Simulation summary

compound  symmetry  case  method  electron affinity [eV]
ordered In0.5Ga0.5Sb  P3m1  (11-20) facet, 4.5 Å thin film  HSE06+D3(BJ)  3.52
rucklidgeite (PbBi2Te4)  -  nanosheet, layer count 1  rev-vdW-DF2  4.54